r2SCAN gives an O atom (neighbours Ga at 1.88 Å (which has 3 O), Zn at 1.93 Å (4 O), In at 2.14 Å (6 O); 2.49 Å from the defect) at an O vacancy holding one H (charge -1; as H on metal; the missing O was bonded to 2 In and 2 Ga; nearest metals Ga at 1.6 Å, In at 2.1 Å, Ga at 2.2 Å, In at 2.8 Å and Zn at 3.4 Å) in a-InGaZnO (In:Ga:Zn = 3:2:1) (remark: such values missed their lab check; a learned potential made the glass; it may ionize in a larger cell; metals trap two of the electrons, and in HSE06 such forms are almost never as stable as charge +1) a ¹⁷O quadrupolar coupling constant C_Q of 4.14 MHz and an electric-field-gradient (EFG) asymmetry η of 0.37.
r²SCAN with semicore states gives an O atom (bonded to 1 In and 2 Ga at 1.84 to 2.15 Å) in In-Ga-O in the amorphous phase (In:Ga at. ratio 1:5) (melt-quench model no. 8, without defects) (remark: such values missed their lab check; a learned potential made the glass; the sign means little, as η is near 1) a ¹⁷O quadrupolar coupling constant C_Q of -4.81 MHz.
r²SCAN with semicore states predicts that an O atom (bonded to 2 In and 1 Ga at 1.83 to 2.08 Å) in a-InGaZnO (In:Ga:Zn = 3:1:1) (melt-quench model no. 5, without defects) (remark: such values missed their lab check; a learned potential made the glass) has a ¹⁷O quadrupolar coupling constant C_Q of 5.33 MHz.
r2SCAN predicts that an O atom (bonded to 3 In and 1 Zn; 3.81 Å from the defect) at an O vacancy (charge +2; the missing O was bonded to 2 In and 2 Zn; nearest metals Zn at 2.1 Å, Zn at 2.2 Å, In at 2.3 Å, In at 2.8 Å and In at 3.3 Å) in amorphous In-Zn oxide (In:Zn = 1:1) (remark: such values missed their lab check; a learned potential made the glass) has a ¹⁷O quadrupolar coupling constant C_Q of -1.59 MHz and an electric-field-gradient (EFG) asymmetry η of 0.43.
r²SCAN with semicore states predicts that an O atom (bonded to 2 In and 2 Zn at 1.98 to 2.33 Å) in amorphous In-Ga-Zn oxide (In:Ga:Zn = 1:3:6) (defect-free, quenched sample 5) (remark: such values missed their lab check; a learned potential made the glass) has a ¹⁷O quadrupolar coupling constant C_Q of 3.92 MHz.
HSE06 on r²SCAN geometries predicts that an O atom (bonded to 2 Ga and 1 Zn; 3.59 Å from the defect) at an O vacancy (charge 0; the missing O was bonded to 1 In, 1 Ga and 1 Zn; nearest metals Ga at 1.7 Å, In at 1.8 Å, Zn at 1.9 Å, Ga at 3.7 Å and In at 4.0 Å) in a-InGaZnO (In:Ga:Zn = 1:2:1) (remark: such values missed their lab check; a learned potential made the glass) has a ¹⁷O quadrupolar coupling constant C_Q of 5.13 MHz.
HSE06 on r²SCAN geometries predicts that an O atom (bonded to 3 Ga; 2.95 Å from the defect) at interstitial H (charge +1; as a hydroxyl; nearest metals Ga at 2.4 Å, Ga at 2.4 Å, Ga at 2.8 Å, Zn at 2.9 Å and Ga at 3.0 Å) in a-InGaZnO (In:Ga:Zn = 1:4:1) (remark: such values missed their lab check; a learned potential made the glass) has a ¹⁷O quadrupolar coupling constant C_Q of 6.98 MHz.
LAK on r²SCAN geometries predicts that an O atom (bonded to 2 In and 1 Ga at 1.84 to 2.12 Å) in In-Ga-O in the amorphous phase (In:Ga at. ratio 1:1) (melt-quench model no. 8, without defects) (remark: such values missed their lab check; a learned potential made the glass) has a ¹⁷O quadrupolar coupling constant C_Q of 3.53 MHz.
r2SCAN gives an O atom (bonded to 2 Ga; 3.69 Å from the defect) at an O vacancy (charge 0; the missing O was bonded to 3 Ga; nearest metals Ga at 2.1 Å, Ga at 2.1 Å, Ga at 2.3 Å, Ga at 3.0 Å and Ga at 3.2 Å) in amorphous Ga2O3 (remark: such values missed their lab check; a learned potential made the glass) a ¹⁷O quadrupolar coupling constant C_Q of 5.59 MHz and an electric-field-gradient (EFG) asymmetry η of 0.10.
HSE06 on r²SCAN geometries gives an O atom (bonded to 4 Zn; 3.15 Å from the defect) at an O vacancy holding two H (charge +2; as one H on metal and a hydroxyl; the missing O was bonded to 4 Zn; nearest metals Zn at 1.9 Å, Zn at 2.0 Å, Zn at 2.4 Å, Zn at 2.7 Å and Zn at 3.5 Å) in Ga-Zn-O in the amorphous phase (Ga:Zn at. ratio 1:5) (remark: such values missed their lab check; a learned potential made the glass) a ¹⁷O quadrupolar coupling constant C_Q of -2.65 MHz.
LAK on r²SCAN geometries gives an O atom (bonded to 2 In and 2 Zn; 3.34 Å from the defect) at an O vacancy (charge +2; the missing O was bonded to 1 In, 1 Ga and 2 Zn; nearest metals Zn at 1.9 Å, Zn at 2.2 Å, Ga at 2.4 Å, In at 2.6 Å and Zn at 3.1 Å) in a-InGaZnO (In:Ga:Zn = 5:1:6) (remark: such values missed their lab check; a learned potential made the glass; the sign means little, as η is near 1) a ¹⁷O quadrupolar coupling constant C_Q of 3.19 MHz.
HSE06 on r²SCAN geometries predicts that an O atom (bonded to 1 In, 1 Ga and 1 Zn; 2.15 Å from the defect) at interstitial H (charge -1; as a hydroxyl; nearest metals Ga at 2.6 Å, Ga at 2.7 Å, In at 2.9 Å, Ga at 3.0 Å and Ga at 3.4 Å) in amorphous form of InGaZnO$_4$ (remark: such values missed their lab check; a learned potential made the glass; metals trap two of the electrons, and in HSE06 such forms are almost never as stable as charge +1; includes a lasting rearrangement of the glass; the sign means little, as η is near 1) has a ¹⁷O quadrupolar coupling constant C_Q of -5.66 MHz.
HSE06 on r²SCAN geometries gives an O atom (bonded to 1 In, 2 Ga and 1 Zn; 3.10 Å from the defect) at an O vacancy with one H 2.1 Å away (charge -1; as H on metal; the missing O was bonded to 2 Ga and 1 Zn; the metals nearest to the vacant site are Ga at 1.6 Å, Zn at 1.9 Å, Ga at 1.9 Å, Ga at 2.7 Å and Zn at 3.4 Å) in a-InGaZnO (In:Ga:Zn = 2:1:1) (remark: such values missed their lab check; a learned potential made the glass; it may ionize in a larger cell; metals trap two of the electrons, and in HSE06 such forms are almost never as stable as charge +1) a ¹⁷O quadrupolar coupling constant C_Q of -1.76 MHz.
LAK on r²SCAN geometries gives an O atom (bonded to 1 In and 3 Ga; to 3 Ga without the defect; 3.13 Å from the defect) at an O vacancy with one H 4.3 Å away (charge +1; as H on metal; the missing O was bonded to 1 In and 2 Ga; the metals nearest to the vacant site are Ga at 1.9 Å, In at 2.0 Å, Ga at 2.3 Å, In at 2.9 Å and Ga at 3.5 Å) in In-Ga-O in the amorphous phase (In:Ga at. ratio 1:2) (remark: such values missed their lab check; a learned potential made the glass) a ¹⁷O quadrupolar coupling constant C_Q of -1.74 MHz.
LAK on r²SCAN geometries predicts that an O atom (bonded to 3 In and 1 Zn at 2.05 to 2.26 Å) in a-InGaZnO (In:Ga:Zn = 10:1:1) (melt-quench model no. 7, without defects) (remark: such values missed their lab check; a learned potential made the glass) has a ¹⁷O quadrupolar coupling constant C_Q of -1.39 MHz.
LAK on r²SCAN geometries predicts that an O atom (bonded to 1 In and 3 Zn; 2.90 Å from the defect) at an O vacancy with one H 3.5 Å away (charge -1; as H on metal; the missing O was bonded to 1 In and 3 Zn; the metals nearest to the vacant site are In at 1.6 Å, Zn at 1.9 Å, Zn at 2.6 Å, Zn at 2.6 Å and Zn at 3.0 Å) in In-Zn-O in the amorphous phase (In:Zn at. ratio 1:5) (remark: such values missed their lab check; a learned potential made the glass; metals trap two of the electrons, and in HSE06 such forms are almost never as stable as charge +1; includes a lasting rearrangement of the glass) has a ¹⁷O quadrupolar coupling constant C_Q of 2.35 MHz.
LAK on r²SCAN geometries predicts that an O atom (bonded to 3 In and 1 Zn; 3.33 Å from the defect) at an O vacancy (charge 0; the missing O was bonded to 3 In; nearest metals In at 1.4 Å, In at 2.1 Å, In at 2.2 Å, Ga at 3.1 Å and Zn at 3.3 Å) in amorphous In-Ga-Zn oxide (In:Ga:Zn = 2:3:1) (remark: such values missed their lab check; a learned potential made the glass) has a ¹⁷O quadrupolar coupling constant C_Q of -2.30 MHz.
r²SCAN with semicore states gives an O atom (bonded to 2 In and 1 Ga at 1.82 to 2.12 Å) in In-Ga-O in the amorphous phase (In:Ga at. ratio 2:1) (melt-quench model no. 3, without defects) (remark: such values missed their lab check; a learned potential made the glass) a ¹⁷O quadrupolar coupling constant C_Q of 5.82 MHz.
r2SCAN gives an O atom (bonded to 1 Ga and 2 Zn; 2.64 Å from the defect) at an O vacancy holding one H (charge +1; as H on metal; the missing O was bonded to 1 Ga and 2 Zn; nearest metals Ga at 1.7 Å, Zn at 2.0 Å, Zn at 2.1 Å, Ga at 3.0 Å and Zn at 3.4 Å) in amorphous Ga-Zn oxide (Ga:Zn = 1:2) (remark: such values missed their lab check; a learned potential made the glass; the sign means little, as η is near 1) a ¹⁷O quadrupolar coupling constant C_Q of 3.74 MHz and an electric-field-gradient (EFG) asymmetry η of 0.99.
LAK on r²SCAN geometries predicts that an O atom (bonded to 2 In and 1 Ga; 3.46 Å from the defect) at an O vacancy with one H 2.4 Å away (charge -1; as H on metal; the missing O was bonded to 2 In, 1 Ga and 1 Zn; the metals nearest to the vacant site are In at 1.5 Å, In at 1.8 Å, Zn at 2.6 Å, Ga at 2.9 Å and Zn at 3.7 Å) in a-InGaZnO (In:Ga:Zn = 5:1:3) (remark: such values missed their lab check; a learned potential made the glass; it may ionize in a larger cell; metals trap two of the electrons, and in HSE06 such forms are almost never as stable as charge +1) has a ¹⁷O quadrupolar coupling constant C_Q of 5.19 MHz.
r2SCAN gives an O atom (bonded to 3 In and 1 Zn; 2.62 Å from the defect) at interstitial H (charge -1; as a hydroxyl; nearest metals Zn at 2.3 Å, Zn at 2.4 Å, Zn at 2.7 Å, In at 2.7 Å and In at 3.0 Å) in amorphous In-Zn oxide (In:Zn = 2:1) (remark: such values missed their lab check; a learned potential made the glass; it may ionize in a larger cell; metals trap two of the electrons, and in HSE06 such forms are almost never as stable as charge +1) a ¹⁷O quadrupolar coupling constant C_Q of 2.42 MHz and an electric-field-gradient (EFG) asymmetry η of 0.16.
HSE06 on r²SCAN geometries predicts that an O atom (bonded to 2 In and 1 Ga; 3.91 Å from the defect) at interstitial H (charge -1; as H on metal; nearest metals In at 1.8 Å, In at 2.1 Å, In at 2.8 Å, In at 2.9 Å and In at 3.5 Å) in amorphous In-Ga oxide (In:Ga = 3:1) (remark: such values missed their lab check; a learned potential made the glass; usually not the lowest form at this charge) has a ¹⁷O quadrupolar coupling constant C_Q of 5.76 MHz.
HSE06 on r²SCAN geometries gives an O atom (neighbours Ga at 1.86 Å (which has 4 O), Zn at 1.89 Å (4 O), Zn at 2.02 Å (4 O); 3.76 Å from the defect) at an O vacancy holding one H (charge -1; as H on metal; the missing O was bonded to 2 In and 1 Ga; nearest metals Ga at 2.0 Å, In at 2.4 Å, In at 2.4 Å, Zn at 3.1 Å and Ga at 3.1 Å) in a-InGaZnO (In:Ga:Zn = 2:1:3) (remark: such values missed their lab check; a learned potential made the glass; it may ionize in a larger cell; metals trap two of the electrons, and in HSE06 such forms are almost never as stable as charge +1; includes a lasting rearrangement of the glass; the sign means little, as η is near 1) a ¹⁷O quadrupolar coupling constant C_Q of 3.07 MHz and an electric-field-gradient (EFG) asymmetry η of 0.97.
r²SCAN with semicore states predicts that an O atom (bonded to 3 Ga and 1 Zn at 1.85 to 2.29 Å) in Ga-Zn-O in the amorphous phase (Ga:Zn at. ratio 2:1) (melt-quench model no. 3, without defects) (remark: such values missed their lab check; a learned potential made the glass) has a ¹⁷O quadrupolar coupling constant C_Q of 2.31 MHz.